{"formula": "CsKH6HfO6", "sg": "R3", "xc": "SevenNet-0 (machine-learned potential)", "elastic constant C44 [GPa]": 14.54, "Poisson's ratio (Hill average)": 0.369, "longitudinal speed of sound in a polycrystal [km/s]": 3.139, "transverse speed of sound in a polycrystal [km/s]": 1.430, "elastic Debye temperature [K]": 208.3}
{"formula": "ErS", "sg": "F-43m", "case": "-2.25% biaxial strain in the (001) plane", "xc": "PET-OMat-S (machine-learned potential)", "energy relative to the unstrained cell [meV/atom]": 6.131, "mean in-plane stress, positive in tension [GPa]": -1.482}
{"formula": "IrFeP", "sg": "Amm2", "case": "(001) in-plane biaxial strain of -3%", "xc": "GGA-PBE", "longest distance from Ir to its first shell of neighbours [Å]": 3.177, "strain normal to the (001) plane [%]": 4.243}
{"formula": "Sn2VTaS6TeSe", "sg": "P3m1", "case": "(0001) in-plane biaxial strain of +2.4%", "xc": "LDA", "remark": "doubtful: it includes the strain energy of another functional's geometry", "energy relative to the unstrained cell [meV/atom]": 40.11}
{"formula": "Ga3Al4PAs6", "sg": "Cm", "case": "+2% biaxial strain in the (100) plane", "xc": "GGA-PBE", "volume [Å³/atom]": 24}
{"formula": "MgGeN2", "sg": "R3m", "case": "(0001) in-plane biaxial strain of -0.8%", "xc": "MACE-MPA-0+D3(BJ) (machine-learned potential)", "lowest optical phonon at the zone centre (negative if imaginary) [cm⁻¹]": 137.0}
{"formula": "KF", "sg": "Fm-3m", "case": "-1% strain applied along the [001] axis", "xc": "r²SCAN+D3(BJ)-ATM", "mean electron effective mass [m_e]": 0.54}
{"formula": "cubic Cs3AlF6", "sg": "Fm-3m", "case": "+2% uniaxial strain along [111], other dimensions held", "xc": "RPBE", "computed smallest direct gap [eV]": 6.070}
{"formula": "ScLaSi2O7", "sg": "C2", "xc": "HSE", "computed smallest direct gap [eV]": 6.763}
{"formula": "PtRu3", "sg": "Pmm2", "xc": "PBE+SOC", "computed band gap [eV]": 0.0}
{"formula": "PdZrSe4", "sg": "P2/m", "xc": "rev-vdW-DF2", "density [g/cm³]": 6.291, "mean distance to the nearest neighbour [Å]": 2.599, "lattice constant a [Å]": 5.883, "lattice constant b [Å]": 3.771, "lattice constant c [Å]": 6.114, "β of the conventional cell [°]": 92.24}
{"formula": "GaInZn3O6", "sg": "R3m", "case": "(0001) in-plane biaxial strain of +2.4%", "xc": "GGA-PBEsol", "lattice constant a [Å]": 3.373, "lattice constant c [Å]": 40.57, "density [g/cm³]": 5.942, "mean distance to the nearest neighbour [Å]": 1.978, "shortest distance from In to its first shell of neighbours [Å]": 2.207, "longest distance from In to its first shell of neighbours [Å]": 2.215}
{"formula": "HfTaC2", "sg": "R-3m", "xc": "GGA-PBE", "lattice constant a [Å]": 3.220, "lattice constant c [Å]": 15.84, "density [g/cm³]": 13.43, "mean distance to the nearest neighbour [Å]": 2.265, "experiment": "Ta0.5Hf0.5C (alloy, rock salt, Fm-3m): density = 13.6 g/cm³ (X-ray diffraction)"}
{"formula": "KCsFCl", "sg": "P4/mmm", "xc": "PET-MAD-S 1.6 (machine-learned potential)", "bulk modulus [GPa]": 19}
{"formula": "CsLaTi2S6", "sg": "P-6m2", "xc": "PW91", "volume [Å³/atom]": 23}
{"formula": "AuAgTe", "sg": "Cmcm", "xc": "GGA-PBEsol", "remark": "doubtful", "shear modulus (Hill average) [GPa]": 15.47, "Young's modulus (Hill average) [GPa]": 41.34, "Poisson's ratio (Hill average)": 0.336, "longitudinal speed of sound in a polycrystal [km/s]": 2.535, "transverse speed of sound in a polycrystal [km/s]": 1.260, "elastic Debye temperature [K]": 144.8}
{"formula": "VMoTe4", "sg": "P-6m2", "case": "on the lattice of TaMoTe4", "xc": "rev-vdW-DF2", "density of states within about 0.2 eV of the Fermi level [states/eV per atom]": 0.277, "spin polarisation near the Fermi level [%]": -31.89, "largest spin moment on one atom [μB]": 0.905}
{"formula": "NiCo2RuSi8", "sg": "Cmmm", "case": "(001) in-plane biaxial strain of -1%", "xc": "GGA-PBEsol", "longest distance from Co to its first shell of neighbours [Å]": 2.318, "strain normal to the (001) plane [%]": 1.047}
{"formula": "Zr2CN", "sg": "P-3m1", "xc": "r²SCAN", "remark": "without LO-TO splitting", "highest zone-center phonon frequency [cm-1]": 682}
{"formula": "Ta3TiO8", "sg": "P2/m", "xc": "HSE", "largest spin moment on one atom [μB]": 0.627}
{"formula": "GaN", "sg": "P63/mmc", "xc": "rVV10", "density [g/cm³]": 4.357, "mean distance to the nearest neighbour [Å]": 1.868, "lattice constant a [Å]": 3.235, "lattice constant c [Å]": 7.042, "mean distance from the Ga site to its 3 nearest neighbours [Å]": 1.868, "experiment": "GaN (wurtzite, P63mc): density = 6.15 g/cm³"}
{"formula": "AlB7P8", "sg": "P-6m2", "xc": "PBE+D3(BJ)", "formation energy [eV/atom]": 0.3}
{"formula": "L11 PtCu", "sg": "R-3m", "case": "+0.5% biaxial strain in the (0001) plane", "xc": "LDA", "mean Fermi velocity [10⁵ m/s]": 7.507, "energy relative to the unstrained cell [meV/atom]": 0.694, "mean in-plane stress, positive in tension [GPa]": 2.176}
{"formula": "TaMn3Li2O8", "sg": "C2/m", "xc": "vdW-DF", "formation energy [eV/atom]": -2.4}
{"formula": "TaPO5", "sg": "C2/c", "case": "-1.2% biaxial strain in the (100) plane", "xc": "r²SCAN", "remark": "doubtful: the k-points may have missed a band edge, or a crossing of bands", "computed band gap [eV]": 4.2}
{"formula": "FeB-type NiY", "sg": "Pnma", "case": "(100) in-plane biaxial strain of +2.25%", "xc": "SevenNet-0 (machine-learned potential)", "energy relative to the unstrained cell [meV/atom]": 4.260, "mean in-plane stress, positive in tension [GPa]": 1.489}
{"formula": "Sn3Si3C4Ge2", "sg": "P3m1", "case": "-1.5% strain applied along the [1-100] axis", "xc": "LDA", "density of states within about 0.4 eV of the Fermi level [states/eV per atom]": 0.136}
{"formula": "CuCoGeSi", "sg": "Pm", "xc": "MACE-MPA-0 (machine-learned potential)", "remark": "without LO-TO splitting", "highest zone-center phonon frequency [cm-1]": 348}
{"formula": "FeTe2", "sg": "P63/mmc", "xc": "SevenNet-0 (machine-learned potential)", "remark": "doubtful: it includes the strain energy of another functional's geometry", "formation energy [eV/atom]": -0.1, "experiment": "FeTe2 (Pnnm): formation enthalpy = -17.2 kcal/mol, or -0.249 eV/atom (298 K)"}
{"formula": "ZnSnPbSe3", "sg": "P3m1", "xc": "GGA-PBEsol", "remark": "doubtful", "density of states within about 0.2 eV of the Fermi level [states/eV per atom]": 0.047}
{"formula": "rock-salt InN", "sg": "Fm-3m", "xc": "LDA", "shear modulus (Hill average) [GPa]": 109.9, "Young's modulus (Hill average) [GPa]": 276.4, "elastic constant C11 [GPa]": 306.9, "elastic constant C12 [GPa]": 131.0, "elastic constant C44 [GPa]": 127.6, "Poisson's ratio (Hill average)": 0.257}
{"formula": "ZnGeCSe", "sg": "I212121", "case": "pressure: 20 GPa", "xc": "PET-OMat-S+D3(BJ) (machine-learned potential)", "volume [Å³/atom]": 14}